compound, space group, method, calculated bandgap energy [eV]
AlCrN4Zn3, "P3m1, No. 156", r2SCAN, 1.13
CrCo7Ga16, P4/mmm, r2SCAN, 0.00